Computed values

DFT-r2SCAN run on orthorhombic Ge2N2O(110) surface (space group Cmc2_1), 9.8 Å thick film finished: calculated smallest direct gap = 2.646 eV